{"formula": "RuAgO4", "sg": "#88", "xc": "r²SCAN", "remark": "doubtful", "average distance between Ru and its 4 nearest neighbours [Å]": 1.748}
{"formula": "Y2FeRu3As2P2", "sg": "#5", "xc": "r²SCAN", "average distance between Ru and its 4 nearest neighbours [Å]": 2.365, "average distance between Fe and its 4 nearest neighbours [Å]": 2.294}